First-principles data

Q: What does r2SCAN+rVV10 give for one adsorbed Cu atom on a (111)-oriented Al substrate compressed by 1.5% along both in-plane directions?
A: The distance to the closest Al atom at the transition state for the easiest surface hop is 2.32 Å, the saddle-point height over the outermost atom of the clean surface, lowest-energy hopping path is 1.59 Å and the magnitude of the adatom's Hirshfeld magnetic moment (spin only) at the easiest hop's transition state is 0.00 Bohr magnetons.